First-principles data

| Compound | Symmetry | Functional | Result |
|---|---|---|---|
| CrFeBr4 | Pc | a test of r2SCAN+U+rVV10's magnetic order (no splitting calculated) | mean altermagnetic splitting in HSE06 0.000 eV |
| NbSiSe4Br4 | P-1 | r2SCAN+rVV10 | energy of formation -0.73 eV per atom |